* CH$_3$C(CH)OH on Rh(211): rev-vdW-DF2 net Bader charge of the adsorbate -0.08 e, ΔΦ upon adsorption (1 adsorbate per 1.07 nm²) -0.45 eV, top harmonic vibrational frequency of the adsorbed species 3250 cm^-1